When Ga3B4N6As (R3m) is calculated with r2SCAN, the mean atomic volume is 9.4 Å³/atom.

When BiLi2TlCl6 (R-3) (pressurized to 2 GPa) is calculated with HSE06, the mean atomic volume is 26.9 Å³/atom.